Computed values

We ran harmonic transition-state theory on RPBE//rev-vdW-DF2 on CH3CHCH* dissociation to CH2CHCH* + H* at the (100) surface of rhodium and found that its log10 of the forward rate coefficient in s⁻¹ at 200 °C is 8.9, its log10 of the forward rate coefficient in s⁻¹ at 300 °C is 9.6, its log10 of the forward rate coefficient in s⁻¹ at 400 °C is 10.0 and its log10 of the reverse rate coefficient in s⁻¹ per surface site at 300 °C, for unit coverages of the reacting species is 7.7. We ran harmonic transition-state theory on r²SCAN+rVV10//rev-vdW-DF2 on O abstraction from HCOOH* forming CHOH* and O* on Ru(10-15) functionalized with 1.8 acac per nm² (1.69 nm² cell, acac: acetylacetonate) (remark: the same calculation in rev-vdW-DF2 missed its lab check on clean surfaces' barriers; the barrier may be far too high, as the path may not begin at the reactant's lowest pose; the barrier may be too low, as DFT didn't follow the whole path) and found that its log10 of the forward rate coefficient in s⁻¹ at 200 °C is 3.8, its log10 of the forward rate coefficient in s⁻¹ at 300 °C is 5.4, its log10 of the forward rate coefficient in s⁻¹ at 400 °C is 6.5 and its log10 of the reverse rate coefficient in s⁻¹ per surface site at 300 °C, for unit coverages of the reacting species is -1.7. When the reaction Co(acac)2* → Co(CH3C(O)CHC(CH2)O)(acac)* + H* on Si-terminated CoSi2(111) precovered with 6.1 Co per nm² (1.49 nm² cell, acac: acetylacetonate) is calculated with harmonic transition-state theory on rev-vdW-DF2 (remark: this method missed its lab check on clean surfaces' barriers; may be too fast, as any rise to the separated fragments isn't counted), the log10 of the forward rate coefficient in s⁻¹ at 200 °C is 7.3, the log10 of the forward rate coefficient in s⁻¹ at 300 °C is 8.1, the log10 of the forward rate coefficient in s⁻¹ at 400 °C is 8.7 and the log10 of the reactive sticking probability at 300 °C is 0.0. We ran harmonic transition-state theory on rev-vdW-DF2 on CH3CH2I* dissociation to C2H5* + I* on F/Mo(110) with 10.7 F atoms/nm² (1.12 nm² cell) (remark: this method missed its lab check on clean surfaces' barriers; the layer has a lower arrangement that the search missed; the layer rearranges into a higher form than its reference, and a lower one may exist; further bonds break past the saddle) and found that its log10 of the forward rate coefficient in s⁻¹ at 200 °C is 11.4, its log10 of the forward rate coefficient in s⁻¹ at 300 °C is 11.6 and its log10 of the forward rate coefficient in s⁻¹ at 400 °C is 11.8.